Computed values

## 4H-SiC (space group P63mc), Mg on Si's site next to vanadium (V, which isn't a vacancy) on Si's site, 4H polytype, charge -2, spin 1/2, on the quasi-cubic site of Si and the quasi-cubic site of Si, about C1 symmetry, nucleus: Si with 4 C at 1.82 to 1.90 Å, 3.05 Å from the atom with the most spin
r2SCAN on HSE06 geometries results
remark: the isotropic part lacks core polarization
Fermi-contact hyperfine coupling a for silicon-29: -35.4 MHz
axial component b of the ²⁹Si hyperfine tensor (A∥ = a + 2b): -1.34 MHz

## Si, Ga-Co pair (Ga_Si–Co_i), charge 0, spin 1, about C3v symmetry, nucleus: Si with 4 Si at 2.36 to 2.39 Å and 1 Co at 2.75 Å, 2.75 Å from the atom with the most spin, mean of 3 alike
hybrid DFT (HSE06) results
remark: the isotropic part lacks core polarization
Fermi-contact hyperfine coupling a for silicon-29: -9.18 MHz
axial component b of the ²⁹Si hyperfine tensor (A∥ = a + 2b): -0.63 MHz

## β-Si3N4 (space group P63/m, hexagonal), Ag substituting for Si (AgSi), charge 0, spin 3/2, about Cs symmetry, nucleus: Si with 4 N at 1.72 to 1.73 Å, 1.73 Å from the atom with the most spin, the higher in axial coupling's size of 2 such
r2SCAN on HSE06 geometries results
remark: the isotropic part lacks core polarization
Fermi-contact hyperfine coupling a for silicon-29: 8.40 MHz
axial component b of the ²⁹Si hyperfine tensor (A∥ = a + 2b): -0.37 MHz